crystal	method	remark	ΔE_diss(0 K) [eV]
gas-phase dissociation InCl2(OEt)⁻ → InCl(OEt)⁻ + Cl	ωB97M-V//ωB97X-D3(BJ)	not checked against measurements	2.86